DFT results

oxygen interstitial close to the amorphous SiO2/amorphous InGaZnO4 interface, on the a-SiO2 side, 1.8 Å from interface 1, bonds to Si: 2 at charge +2, 2 at charge -2 / HISS (remark: one site in one model; a metastable level in HSE06; includes a wider rearrangement of the stack; the defect moves or rebonds away from this site; not converged with the cell's size; the same calculation in HSE06 missed its lab check) / ε(+1/0) − E_VBM, a-InGaZnO4: 1.14 eV